Task: estimate the LAK on r2SCAN geometries result for an O atom (bonded to 3 In and 1 Zn; 3.70 Å from the defect) at interstitial H (charge +1; as a hydroxyl; nearest metals Zn at 2.4 Å, Zn at 2.5 Å, Zn at 2.5 Å, In at 2.8 Å and Zn at 2.9 Å) in amorphous In-Zn oxide (In:Zn = 2:1) (remark: such values missed their lab check; a learned potential made the glass; the sign means little, as η is near 1).
Answer: ¹⁷O quadrupole coupling constant (C_Q) 2.88 MHz